WTi₃N₄ (tungsten titanium nitride) [#35]; PET-OMat-S (machine-learned potential); polycrystalline shear modulus in the Voigt-Reuss-Hill approximation 218.5 GPa; Young's modulus (Voigt–Reuss–Hill average) 525.1 GPa; Voigt-Reuss-Hill Poisson ratio ν_VRH 0.202; longitudinal sound velocity vl (polycrystalline) 8.492 km/s; transverse sound velocity vt of the polycrystalline aggregate 5.191 km/s; Debye characteristic temperature from elastic data 796.9 K
Ti4In3 [P6/mmm]; PET-MAD-S 1.6 (machine-learned potential); polycrystalline shear modulus in the Voigt-Reuss-Hill approximation 81.53 GPa; Young's modulus (Voigt–Reuss–Hill average) 194.9 GPa; elastic constant C11 213.4 GPa; elastic constant C12 68.32 GPa; elastic constant C13 47.44 GPa; elastic constant C33 206.7 GPa
Cd₄ZnHgSe₆ (cadmium zinc mercury selenide) [#1]; PET-OMat-S+D3(BJ) (machine-learned potential); polycrystalline shear modulus in the Voigt-Reuss-Hill approximation 15.72 GPa; Young's modulus (Voigt–Reuss–Hill average) 42.75 GPa; max. Γ phonon freq. (computed cell) 202.7 cm⁻¹; mixing energy relative to Cd₂HgSe₃ and Cd₂ZnSe₃ in the Cc structure 3.039 meV/atom; Voigt-Reuss-Hill Poisson ratio ν_VRH 0.360; longitudinal sound velocity vl (polycrystalline) 3.478 km/s
Zn₂HgPI₃ [#6]; PET-OMAD-S (machine-learned potential); polycrystalline shear modulus in the Voigt-Reuss-Hill approximation 10.17 GPa; Young's modulus (Voigt–Reuss–Hill average) 26.37 GPa; Voigt-Reuss-Hill Poisson ratio ν_VRH 0.297; longitudinal sound velocity vl (polycrystalline) 2.522 km/s; transverse sound velocity vt of the polycrystalline aggregate 1.355 km/s; Debye characteristic temperature from elastic data 142.1 K
K₄H₃F [#139]; PET-MAD-S 1.6 (machine-learned potential); polycrystalline shear modulus in the Voigt-Reuss-Hill approximation 13.25 GPa; Young's modulus (Voigt–Reuss–Hill average) 31.98 GPa; elastic constant C11 44.41 GPa; elastic constant C12 5.42 GPa; elastic constant C13 5.00 GPa; elastic constant C33 44.05 GPa
HgZn₂Se₃ (mercury zinc selenide) [#9]; PET-OMat-S (machine-learned potential); polycrystalline shear modulus in the Voigt-Reuss-Hill approximation 21.99 GPa; Young's modulus (Voigt–Reuss–Hill average) 57.58 GPa; Voigt-Reuss-Hill Poisson ratio ν_VRH 0.309; longitudinal sound velocity vl (polycrystalline) 3.613 km/s; transverse sound velocity vt of the polycrystalline aggregate 1.899 km/s; Debye characteristic temperature from elastic data 214.0 K
CaZnAsI [#166]; PET-OMat-S+D3(BJ) (machine-learned potential); polycrystalline shear modulus in the Voigt-Reuss-Hill approximation 19.94 GPa; Young's modulus (Voigt–Reuss–Hill average) 49.90 GPa; elastic constant C11 81.15 GPa; elastic constant C12 23.09 GPa; elastic constant C13 13.07 GPa; elastic constant C33 50.61 GPa
In₃Al₂P₃Sb₂ [#160]; PET-OMat-S (machine-learned potential); polycrystalline shear modulus in the Voigt-Reuss-Hill approximation 26.82 GPa; Young's modulus (Voigt–Reuss–Hill average) 68.62 GPa; elastic constant C11 88.88 GPa; elastic constant C12 33.13 GPa; elastic constant C13 28.99 GPa; elastic constant C33 107.0 GPa
Ag-Pd-Ni compound Ag₂Pd₂Ni [#10]; SevenNet-0 (machine-learned potential); polycrystalline shear modulus in the Voigt-Reuss-Hill approximation 32.64 GPa; Young's modulus (Voigt–Reuss–Hill average) 90.22 GPa; max. Γ phonon freq. (computed cell) 210.2 cm⁻¹; mixing energy relative to Pd₄Ni and Ag₄Ni in the R-3m structure -46.87 meV/atom; Voigt-Reuss-Hill Poisson ratio ν_VRH 0.382; longitudinal sound velocity vl (polycrystalline) 4.053 km/s
MgGe₃S₂Se₂ [#166]; MACE-MPA-0 (machine-learned potential); polycrystalline shear modulus in the Voigt-Reuss-Hill approximation 31.94 GPa; Young's modulus (Voigt–Reuss–Hill average) 82.43 GPa; elastic constant C11 103.8 GPa; elastic constant C12 39.27 GPa; elastic constant C13 50.93 GPa; elastic constant C33 100.6 GPa
K₂AgIrH₆ (potassium silver iridium hydride) [#164]; DFT (PBEsol); polycrystalline shear modulus in the Voigt-Reuss-Hill approximation 11.61 GPa; Young's modulus (Voigt–Reuss–Hill average) 30.03 GPa; elastic constant C11 36.44 GPa; elastic constant C12 12.08 GPa; elastic constant C13 0.56 GPa
B₅P₃Sb₂ [#160]; DFT (PBEsol); polycrystalline shear modulus in the Voigt-Reuss-Hill approximation 108.3 GPa; Young's modulus (Voigt–Reuss–Hill average) 256.2 GPa; elastic constant C11 279.6 GPa; elastic constant C12 69.33 GPa; elastic constant C13 44.46 GPa; elastic constant C33 335.6 GPa
Sc₂ZnSi₂ (scandium zinc silicide) [#127]; MACE-MPA-0 (machine-learned potential); polycrystalline shear modulus in the Voigt-Reuss-Hill approximation 60.85 GPa; Young's modulus (Voigt–Reuss–Hill average) 148.1 GPa; elastic constant C11 130.5 GPa; elastic constant C12 55.53 GPa; elastic constant C13 59.83 GPa; elastic constant C33 182.9 GPa
Ti-Zr-Ga compound TiZr₃Ga₂ [#42]; MACE-MPA-0 (machine-learned potential); polycrystalline shear modulus in the Voigt-Reuss-Hill approximation 30.94 GPa; Young's modulus (Voigt–Reuss–Hill average) 83.10 GPa; Voigt-Reuss-Hill Poisson ratio ν_VRH 0.343; longitudinal sound velocity vl (polycrystalline) 4.447 km/s; transverse sound velocity vt of the polycrystalline aggregate 2.173 km/s; Debye characteristic temperature from elastic data 270.1 K
Cs2PdF3Cl [Amm2]; PET-MAD-S 1.6 (machine-learned potential); polycrystalline shear modulus in the Voigt-Reuss-Hill approximation 9.02 GPa; Young's modulus (Voigt–Reuss–Hill average) 23.32 GPa; Voigt-Reuss-Hill Poisson ratio ν_VRH 0.293; longitudinal sound velocity vl (polycrystalline) 2.691 km/s; transverse sound velocity vt of the polycrystalline aggregate 1.456 km/s; Debye characteristic temperature from elastic data 163.5 K
YWN₃ (yttrium tungsten nitride) [#11]; r2SCAN meta-GGA; polycrystalline shear modulus in the Voigt-Reuss-Hill approximation 45.21 GPa; Young's modulus (Voigt–Reuss–Hill average) 118.0 GPa; Voigt-Reuss-Hill Poisson ratio ν_VRH 0.305; longitudinal sound velocity vl (polycrystalline) 4.908 km/s; transverse sound velocity vt of the polycrystalline aggregate 2.602 km/s